orthorhombic Ca2 Fe2 O5 (space group No. 64)
functional: r²SCAN+U
largest site-resolved magnetic moment: 3.74 μB
magnetisation μ$_{0M}$: 0.00 T
energy by which FM order is favored over the best competing order: -287.9 meV per magnetic atom
observed: Ca2 Fe2 O5 (Pnma): ordered moment 4.5 μB (for Fe, 4.2 K)

Heusler-type Mn$_3$Si
functional: GGA-PBE
largest site-resolved magnetic moment: 2.43 μB
magnetisation μ$_{0M}$: 0.26 T
Fermi-level spin polarization magnitude: 93 %
energy by which FM order is favored over the best competing order: 0.0 meV per magnetic atom
observed: ordered moment 1.72 μB (DO3, for Mn, B site)

cubic Be4 Sc1 Zr1 (space group No. 216)
functional: r²SCAN
largest site-resolved magnetic moment: 0.30 μB
magnetisation μ$_{0M}$: 0.17 T
Fermi-level spin polarization magnitude: 54 %
energy by which FM order is favored over the best competing order: 3 meV per magnetic atom

beta-LiVO(PO$_4$)
functional: r²SCAN
largest site-resolved magnetic moment: 0.71 μB
magnetisation μ$_{0M}$: 0.00 T
energy by which FM order is favored over the best competing order: -3 meV per magnetic atom

tetragonal Cs1 Ni1 O2 (space group No. 122)
functional: r²SCAN
largest site-resolved magnetic moment: 1.62 μB
magnetisation μ$_{0M}$: 0.00 T
energy by which FM order is favored over the best competing order: -309 meV per magnetic atom

triclinic ordered W$_{0.5}$Mo$_{0.5}$O$_2$ (space group No. 2)
functional: r²SCAN
largest site-resolved magnetic moment: 0.46 μB
magnetisation μ$_{0M}$: 0.00 T
Fermi-level spin polarization magnitude: 0.0 %
energy by which FM order is favored over the best competing order: -6 meV per magnetic atom

monoclinic Co4 Fe5 Ge3 O16 (space group No. 5)
functional: HSE
largest site-resolved magnetic moment: 3.77 μB
magnetisation μ$_{0M}$: 0.95 T
energy by which FM order is favored over the best competing order: -56 meV per magnetic atom

tetragonal As1 Mn2 Na1 Te1 (space group No. 99)
functional: r²SCAN
largest site-resolved magnetic moment: 4.01 μB
magnetisation μ$_{0M}$: 0.00 T
energy by which FM order is favored over the best competing order: -420 meV per magnetic atom

FeNi4P (space group Pmn21)
functional: r²SCAN
remark: the magnetic order is undecided
largest site-resolved magnetic moment: 3.15 μB
magnetisation μ$_{0M}$: 0.00 T
Fermi-level spin polarization magnitude: 0.0 %
energy by which FM order is favored over the best competing order: -2 meV per magnetic atom

triclinic F8 Mn1 Ni2 (space group No. 2)
functional: r²SCAN+rVV10
largest site-resolved magnetic moment: 2.48 μB
magnetisation μ$_{0M}$: 0.28 T
energy by which FM order is favored over the best competing order: -25 meV per magnetic atom

Fe3Ga3O6(BO3)2 (space group P21/m)
functional: r²SCAN
largest site-resolved magnetic moment: 3.64 μB
magnetisation μ$_{0M}$: 0.00 T
energy by which FM order is favored over the best competing order: -328 meV per magnetic atom

tetragonal Cr1 F1 O4 S1 (space group No. 85)
functional: r²SCAN+U
largest site-resolved magnetic moment: 2.42 μB
magnetisation μ$_{0M}$: 0.00 T
energy by which FM order is favored over the best competing order: -16 meV per magnetic atom